- clean Si(001)-2×1, reaction H2O(g) → OH* + H* (dissociative adsorption) at facing atoms of two dimer rows (bare Si and bare Si), 2.36 nm² cell: RPBE//r2SCAN+rVV10 (remark: not checked against measurements) initial-state adsorption energy ΔE_ads (negative if energetically favourable) -0.45 eV
- Si0.5Ge0.5(100) with Si–OH and Ge–H on each Si–Ge dimer, placed on alternate sides of the dimer row, reaction O-H* + InMe3 → O-InMe2* + CH4 (first ligand exchange), 1.22 nm² surface cell: ωB97M-V//r2SCAN+rVV10 (remark: not checked against measurements; one random arrangement of the alloy) binding energy before reaction (negative if bound) -1.06 eV, energy of the separated products relative to the separated reactants -1.49 eV, reaction energy ΔE, separated reactants → adsorbed products (before desorption) -1.59 eV, desorption energy of the gaseous product 0.10 eV
- hydroxylated bixbyite Y2O3(111), with 3.1 bridging OH per nm², reaction O-Y(C5H5)2* + H2O → O-Y(C5H5)(OH)* + CpH (co-reactant's ligand exchange; following O-H* + YCp3 → O-Y(C5H5)2* + CpH; the grafted Y is bonded to one O and one OH of the surface), 1.94 nm² cell: r2SCAN+rVV10 (remark: not checked against measurements) binding energy before reaction (negative if bound) -1.13 eV, energy of the separated products relative to the separated reactants 0.19 eV, reaction energy from separated reactants to separated products, best site found -0.22 eV, reaction energy ΔE, separated reactants → adsorbed products (before desorption) -0.40 eV, desorption energy of the gaseous product 0.58 eV
- germanium (100)-(2×1) surface, dimer dangling bonds each saturated by one H, reaction Ge-H* + ZrCl4 → Ge-Cl* + ZrHCl3 (ligand's swap with surface hydrogen), 1.28 nm² surface cell: RPBE//r2SCAN+rVV10 (remark: not checked against measurements) binding energy before reaction (negative if bound) 0.51 eV, energy of the separated products relative to the separated reactants 1.31 eV, reaction energy ΔE, separated reactants → adsorbed products (before desorption) 1.42 eV, desorption energy of the gaseous product -0.11 eV